{"compound": "half-Heusler RhZrSb", "method": "r2SCAN+rVV10", "energy needed to release solid antimony [eV per Sb atom]": 1.68}